First-principles data

Formula	Space group	Functional	Result
Au₂GaTa₂Se₄	P3m1, No. 156	r2SCAN+rVV10	mean Bader charge (Au) -0.34 e; mean Bader charge (Ga) 0.83 e; mean Bader charge (Ta) 1.57 e; mean Bader charge (Se) -0.82 e
AgVAsO6	C2/c	r2SCAN meta-GGA	mean Bader charge (Ag) 1.17 e; mean Bader charge (V) 2.36 e; mean Bader charge (As) 2.89 e; mean Bader charge (O) -1.07 e
KYb(SO4)2	P-1	r2SCAN meta-GGA	mean Bader charge (K) 0.90 e; mean Bader charge (Yb) 2.31 e; mean Bader charge (S) 4.11 e; mean Bader charge (O) -1.43 e
indium(III) selenide (In₂Se₃)	I4₁md, No. 109	r2SCAN+rVV10	mean Bader charge (In) 1.11 e; mean Bader charge (Se) -0.74 e
AuSnIrSe3	Cmcm	r2SCAN meta-GGA	mean Bader charge (Au) -0.25 e; mean Bader charge (Sn) 1.04 e; mean Bader charge (Ir) 0.29 e; mean Bader charge (Se) -0.36 e
Sr₆AgAl	I4/mmm, No. 139	r2SCAN meta-GGA	mean Bader charge (Sr) 0.63 e; mean Bader charge (Ag) -1.66 e; mean Bader charge (Al) -2.10 e
La2PtGa10	I4/mmm	r2SCAN meta-GGA	mean Bader charge (La) 1.48 e; mean Bader charge (Pt) -1.40 e; mean Bader charge (Ga) -0.16 e
MnGeO	Imm2, No. 44	r2SCAN meta-GGA	mean Bader charge (Mn) 1.37 e; mean Bader charge (Ge) -0.02 e; mean Bader charge (O) -1.34 e
WRhPd	Cmcm, No. 63	r2SCAN meta-GGA	mean Bader charge (W) 0.91 e; mean Bader charge (Rh) -0.56 e; mean Bader charge (Pd) -0.35 e
CoIn2NpO8	C2/m	r2SCAN+U	mean Bader charge (Co) 1.59 e; mean Bader charge (In) 2.02 e; mean Bader charge (Np) 2.99 e; mean Bader charge (O) -1.08 e
CeOBr₂	P2₁/m, No. 11	r2SCAN+rVV10	mean Bader charge (Ce) 2.23 e; mean Bader charge (O) -1.11 e; mean Bader charge (Br) -0.56 e
ScNi₄Bi	F4̄3m, No. 216	r2SCAN meta-GGA	mean Bader charge (Sc) 1.56 e; mean Bader charge (Ni) -0.38 e; mean Bader charge (Bi) -0.03 e